| crystal | space group | functional | result |
|---|---|---|---|
| Na3AgSn2O6 | C2/m | HSE | calculated minimum direct energy gap 2.38 eV; calculated E_g (with SOC) 2.36 eV; calculated minimum direct band gap with spin-orbit coupling 2.36 eV |
| monoclinic InMnCaCl₅ | C2/c | HSE | calculated minimum direct energy gap 4.49 eV |
| monoclinic Li₄MnV₃P₄O₁₆ | Pm | r2SCAN+U | calculated minimum direct energy gap 3.09 eV |
| trigonal Mn₂SCl₂ | P-3m1 | HSE | calculated minimum direct energy gap 4.21 eV |
| triclinic BiEu₃O₇ | P-1 | HSE | calculated minimum direct energy gap 2.58 eV |
| monoclinic Cu₃CoP₄O₁₆ | Pm | HSE | calculated minimum direct energy gap 1.26 eV |
| monoclinic Ba₄SiI₄ | C2/m | HSE | calculated minimum direct energy gap 0.81 eV; calculated E_g (with SOC) 0.78 eV; calculated minimum direct band gap with spin-orbit coupling 0.81 eV |
| cubic TiNpBa₂S₆ | Fm-3m | HSE | calculated minimum direct energy gap 1.12 eV |
| Y2BiIrO8 | Cmmm | HSE | calculated minimum direct energy gap 2.29 eV |
| monoclinic C₇H₅BF₂O₃ | P2₁/c | HSE | calculated minimum direct energy gap 3.55 eV; calculated E_g (with SOC) 3.40 eV |
| cubic SnCa₆O₈ | Fm-3m | HSE | calculated minimum direct energy gap 4.92 eV; calculated E_g (with SOC) 4.90 eV; calculated minimum direct band gap with spin-orbit coupling 4.90 eV |
| CsNaVTe3 | Cmcm | r2SCAN+rVV10 | calculated minimum direct energy gap 0.47 eV; calculated E_g (with SOC) 0.43 eV |
| orthorhombic Bi₃LiO₄I₂ | Amm2 | r²SCAN | calculated minimum direct energy gap 2.72 eV; calculated E_g (with SOC) 1.53 eV |
| SrCaZnP2 | Cmc21 | GW (G₀W₀@r2SCAN) | calculated minimum direct energy gap 2.08 eV; quasiparticle weight at the valence band maximum 0.76; quasiparticle weight at the conduction band minimum 0.79; calculated E_g (with SOC) 1.86 eV; calculated minimum direct band gap with spin-orbit coupling 2.08 eV |
| monoclinic Ga₂I₃ | P2₁/c | r2SCAN+rVV10 | calculated minimum direct energy gap 2.55 eV; calculated E_g (with SOC) 2.45 eV |
| orthorhombic SrAgK₂Cl₅ | Cmc2₁ | HSE | calculated minimum direct energy gap 4.55 eV; calculated E_g (with SOC) 4.49 eV |